- Ag2Cu5 in R-3m, No. 166: hybrid DFT (HSE06) (remark: doubtful: it includes the strain energy of another functional's geometry) formation energy 0.09 eV per atom
- Au2Sb in P63/mmc, No. 194: PET-OMat-S (machine-learned potential) formation energy 0.00 eV per atom
- Zr2AlSi2 in Immm, No. 71: hybrid DFT (HSE06) (remark: doubtful: it includes the strain energy of another functional's geometry) formation energy -0.83 eV per atom
- HfCuZn in P-62m: BLYP (remark: doubtful: it includes the strain energy of another functional's geometry) formation energy -0.23 eV per atom
- SrRh2 in P63/mmc, No. 194: r2SCAN-L (remark: doubtful: it includes the strain energy of another functional's geometry) formation energy -0.26 eV per atom
- CoCuAl2 in Fm-3m: DFT (PBEsol) formation energy -0.38 eV per atom
- Pb2HgS3 in C2/m, No. 12: hybrid DFT (HSE06) formation energy -0.41 eV per atom
- Fe3CoNi3 in R3m: DFT (r2SCAN) formation energy 0.02 eV per atom
- GaB3N4 in P-43m: rSCAN (remark: doubtful: it includes the strain energy of another functional's geometry) formation energy -0.76 eV per atom
- TaNb3Au2 in Imma: hybrid DFT (HSE06) formation energy -0.14 eV per atom
- Ru4Au5 in I4/mmm: DFT (PBEsol) formation energy 0.30 eV per atom
- RbKZnSi in Amm2, No. 38: hybrid DFT (HSE06) formation energy 0.00 eV per atom
- BaMgPtGe2 in I-4m2, No. 119: DFT (PBEsol) formation energy -0.63 eV per atom
- B3Si in Imma, No. 74: N12 (remark: doubtful: it includes the strain energy of another functional's geometry) formation energy -0.03 eV per atom
- CaRu2Ga3 in Cmcm, No. 63: PET-OMAD-S (machine-learned potential) formation energy -0.39 eV per atom
- MgTiZn in P4/nmm, No. 129: DFT (PBEsol) formation energy -0.10 eV per atom